Simulation summary

CsRbBa2Hf2Ta2O12 [Cmcm]; r²SCAN; net magnetic moment: 0.00 μB per atom